When a neutral He interstitial defect (He<sub>i</sub>) in Th3P4-type La<sub>3</sub>Te<sub>4</sub> (tellurium-rich, 28 atoms/cell) is calculated with SOGGA (remark: doubtful: it includes the strain energy of another functional's geometry), the defect formation energy is 1.1 eV.
When a neutral Zr vacancy (VZr) (7-fold site) in Zr<sub>2</sub>NiS<sub>4</sub> (No. 8) (supercell size: 35 atoms, reference: pure elements) is calculated with r²SCAN, the defect formation energy is 5.9 eV.
When a neutral Bi vacancy (VBi) in A15 Nb<sub>3</sub>Bi (bismuth-rich, 32 atoms/cell) is calculated with r²SCAN, the defect formation energy is 4.4 eV.
When a neutral Ru vacancy (VRu) in Hf<sub>2</sub>RuRh (No. 225) (supercell size: 32 atoms, reference: pure elements) is calculated with r2SCAN+SOC (remark: doubtful: it includes the strain energy of another functional's geometry), the defect formation energy is 2.0 eV.
We ran r2SCAN+rVV10 on a neutral K interstitial in KAlS2 (C2) (32-atom cell, from the pure elements) and found that its defect formation energy is 0.4 eV.
When a neutral Sc vacancy (4-fold site) in Sc5CuS8 (F-43m) (28-atom cell, from the pure elements) is calculated with r2SCAN+D3(BJ), the defect formation energy is 7.7 eV.
We ran PBEsol on a neutral Mn vacancy (VMn) in MnPd<sub>6</sub>In (No. 123) (supercell size: 32 atoms, reference: pure elements) and found that its defect formation energy is 2.4 eV.
We ran PBEsol on a neutral Zn vacancy in CaZnSi (P63/mmc) (54-atom cell, from the pure elements) and found that its defect formation energy is 1.4 eV.
When a neutral Ga vacancy (VGa) (site 4 of 4) in Ga<sub>4</sub>AlBP<sub>6</sub> (No. 156) (supercell size: 48 atoms, reference: pure elements) is calculated with HSE06 (remark: doubtful: it includes the strain energy of another functional's geometry), the defect formation energy is 5.1 eV.
We ran PBEsol on a neutral Pd vacancy (VPd) in Mg<sub>4</sub>RhPd<sub>2</sub>Ag (No. 166) (supercell size: 32 atoms, reference: pure elements) and found that its defect formation energy is 1.6 eV.
When a neutral Sn-on-Cd antisite defect (SnCd) in K<sub>2</sub>CdSn (No. 63) (supercell size: 32 atoms, reference: pure elements) is calculated with PBEsol (remark: doubtful: it includes the strain energy of another functional's geometry), the defect formation energy is 0.3 eV.
When a neutral P-on-Te antisite (site 2 of 2) in Y4SnPTe2 (P2/m) (32-atom cell, from the pure elements) is calculated with r2SCAN+SOC (remark: doubtful: it includes the strain energy of another functional's geometry), the defect formation energy is -0.2 eV.